W(110), with half a layer of O in threefold hollows (2×1), reaction [C6H6N]* + HfCl4 → Cl* + [C6H6N]HfCl3 at a full inhibitor layer of aniline (bound by aniline → C6H6N* + ½ H2; 3.5 per nm²), 1.70 nm² cell, gas at 10 Pa | transition-state theory on optB88-vdW//r2SCAN+rVV10 (remark: not checked against measurements; from a constrained structure, not a true saddle; the top may be a constrained point on the way into the layer; with estimated vibrations) | Arrhenius activation energy of the reaction from the adsorbed state at 250 °C: 1.58 eV | log10[k(250 °C)/s⁻¹] for the adsorbed precursor state reacting: -2.5 | decadic logarithm of the reaction probability per incident molecule at 250 °C: -15.3
amorphous HfO2 surface bearing 6.7 OH groups per nm², reaction O-H* + GaCl3 → O-GaCl2* + HCl at a full inhibitor layer of aniline (bound by aniline + OH* → C6H6N* + H2O; 4.2 per nm²), less one molecule per cell,, surface cell area 1.19 nm², p = 10 Pa | transition-state theory on ωB97M-V//r2SCAN+rVV10 (remark: not checked against measurements; one patch of a glass that a learned potential made; with estimated vibrations) | Arrhenius activation energy of the reaction from the adsorbed state at 250 °C: 0.52 eV | log10[k(250 °C)/s⁻¹] for the adsorbed precursor state reacting: 8.1 | log kb (base 10, backward reaction, s⁻¹) at 250 °C: 8.2 | decadic logarithm of the reaction probability per incident molecule at 250 °C: 0.0
bare Ru(0001), reaction HfCl4 → HfCl3* + Cl* at a full inhibitor layer of 3-hexyne (bound by hexyne → C6H9* + ½ H2; 3.2 per nm²), less one molecule per cell,, 1.57 nm² cell, gas at 10 Pa | transition-state theory on r2SCAN+rVV10 (remark: not checked against measurements; from a constrained structure, not a true saddle; the top may be a constrained point on the way into the layer; with estimated vibrations) | Arrhenius activation energy of the reaction from the adsorbed state at 250 °C: 0.05 eV | log10(A / s⁻¹) for the reaction from the adsorbed state at 250 °C: 12.4
clean (111) surface of copper, reaction RuCpEt(CO)2 → Ru(C5H5)Et(CO)* + CO* (RuCpEt(CO)2 = dicarbonyl(cyclopentadienyl)(ethyl)ruthenium) at a full inhibitor layer of butanethiol (bound by BuSH → C4H9S* + ½ H2; 6.1 per nm²), less one molecule per cell,, surface cell area 1.48 nm², p = 10 Pa | transition-state theory on rev-vdW-DF2//r2SCAN+rVV10 (remark: not checked against measurements; with estimated vibrations) | Arrhenius activation energy of the reaction from the adsorbed state at 250 °C: 3.10 eV | log10[k(250 °C)/s⁻¹] for the adsorbed precursor state reacting: -17.7 | log kb (base 10, backward reaction, s⁻¹) at 250 °C: 10.2 | base-10 logarithm of the per-site forward rate in s⁻¹ at 250 °C, assuming no reverse reaction: -28.1
TiN(100) (clean surface), reaction [C3H3N2]* + Ru(tmm)(CO)3 → [C3H3N2]Ru(tmm)(CO)2* + CO (Ru(tmm)(CO)3 = tricarbonyl(trimethylenemethane)ruthenium) at a full inhibitor layer of imidazole (bound by imidazole → C3H3N2* + ½ H2; 3.9 per nm²), less one molecule per cell,, surface cell area 1.78 nm², p = 10 Pa | transition-state theory on r2SCAN+rVV10 (remark: not checked against measurements; an unconfirmed saddle; with estimated vibrations) | Arrhenius activation energy of the reaction from the adsorbed state at 250 °C: 1.37 eV | log10(A / s⁻¹) for the reaction from the adsorbed state at 250 °C: 13.1 | log10[k(250 °C)/s⁻¹] for the adsorbed precursor state reacting: -0.1 | log kb (base 10, backward reaction, s⁻¹) at 250 °C: 7.7 | decadic logarithm of the reaction probability per incident molecule at 250 °C: -6.9